Simulation summary

crystal & space group & case & functional & remark & result \\
\hline
Tl$_2$O & R$\bar{3}$m & free-standing 2D crystal, 4 layers & PBE+D3(BJ) & doubtful & direction-averaged hole mass m$_h$ (harmonic mean) 2.758 m₀ \\
ScInN$_2$ & P4/mmm & - & GGA-PBE & doubtful & direction-averaged hole mass m$_h$ (harmonic mean) 0.512 m₀ \\
InGaSSe & P3m1 & free-standing 2D crystal, 1 layer & PBE+D3 & - & direction-averaged hole mass m$_h$ (harmonic mean) 0.289 m₀ \\
ZrSn$_2$Se$_6$ & - & free-standing 2D crystal & r²SCAN & - & direction-averaged hole mass m$_h$ (harmonic mean) 0.308 m₀ \\
InGaAl₄P₆ & Cm & - & GGA-PBEsol & - & direction-averaged hole mass m$_h$ (harmonic mean) 0.300 m₀; ΔH$_{mix}$ relative to GaAl$_2$P$_3$ (Imm2) and InAl$_2$P$_3$ (Imm2) 3.584 meV atom⁻¹ \\
Sn4S7Se & Cm & sheet, 1 layer & PBE+D3 & - & direction-averaged hole mass m$_h$ (harmonic mean) 0.444 m₀ \\
CsTl3Sn2Cl12 & P-4m2 & - & GGA-PBEsol & doubtful & direction-averaged hole mass m$_h$ (harmonic mean) 1.611 m₀ \\
Ge$_4$Se$_3$S & R3m & - & rev-vdW-DF2 & - & direction-averaged hole mass m$_h$ (harmonic mean) 0.135 m₀; G$_{VRH}$ 25.60 GPa; E$_{Hill}$ 63.43 GPa; second-order elastic constant C$_{11}$ 96.80 GPa; second-order elastic constant C$_{12}$ 25.89 GPa; second-order elastic constant C$_{13}$ 27.12 GPa \\
Cs6KRbBr4I4 & C2/m & - & PBEsol+D3(BJ) & - & direction-averaged hole mass m$_h$ (harmonic mean) 1.681 m₀; ΔH$_{mix}$ relative to Cs$_3$RbBr$_2$I$_2$ (R$\bar{3}$m) and Cs$_3$KBr$_2$I$_2$ (R$\bar{3}$m) 0.376 meV atom⁻¹ \\
CdZnAsPS$_6$ & P1 & - & PBE+D3(BJ) & - & direction-averaged hole mass m$_h$ (harmonic mean) 0.859 m₀; ΔH$_{mix}$ relative to CdZnP$_2$S$_6$ (C2) and CdZnAs$_2$S$_6$ (C2) 3.503 meV atom⁻¹ \\
3R-MoS$_2$ & R3m & free-standing 2D crystal, 3 layers & PBE+D3(BJ) & - & direction-averaged hole mass m$_h$ (harmonic mean) 0.761 m₀ \\
YScAl$_4$N$_6$ & Pm & - & r²SCAN & - & direction-averaged hole mass m$_h$ (harmonic mean) 0.697 m₀; ΔH$_{mix}$ relative to YSc$_5$N$_6$ (P2/m) and YAl$_5$N$_6$ (P2/m) 75.19 meV atom⁻¹ \\